First-principles data

Q: What does HSE06 hybrid DFT give for rhombohedral Ca2BiBr (R-3m)?
A: The lowest zone-centre optic mode frequency (negative when imaginary) is 28.27 cm-1.

Task: estimate the DFT-LDA result for BaS3 (Aea2) (-1.2% uniaxial strain along [010]).
Answer: energy relative to the unstrained structure 0.478 meV/atom and longitudinal stress in uniaxial tension (+) or compression (−) -0.452 GPa

Task: estimate the r²SCAN+SOC result for monoclinic Si4GeSn3 (P2) (+1.2% strain applied along the [001] axis).
Answer: atomic volume 26 A^3/atom

Task: estimate the r2SCAN meta-GGA result for ilmenite-type ZnMnO3.
Answer: atomic volume 10 A^3/atom

Q: What does PET-MAD-S 1.6 (machine-learned potential) give for CsRb2BiF6 (R3)?
A: The formation energy per atom is -2.8 eV/atom.

Task: estimate the r2SCAN meta-GGA result for monoclinic Cs5RbAu4I2 (C2/m).
Answer: atomic volume 51 A^3/atom

Q: What does HSE06 hybrid DFT give for orthorhombic TaNbP2 (Pmm2) (ε_biax = +0.75% in the (010) plane)?
A: The atomic volume is 16 A^3/atom.

Task: estimate the GAM result for rhombohedral Sr2RhGa (R3m).
Answer: atomic volume 33 A^3/atom